Simulation summary

r2SCAN meta-GGA gives La₄Ni₂Ga₅ (P2/m) a calculated density of 6.57 g/cc. r2SCAN meta-GGA gives Ba2YTaO6 (I4/m) a calculated density of 7.05 g/cc. r2SCAN meta-GGA predicts that Dy₂CuGe₆ (Amm2) has a calculated density of 7.89 g/cc. r2SCAN meta-GGA predicts that SnNbF6 (C2/m) has a calculated density of 3.62 g/cc.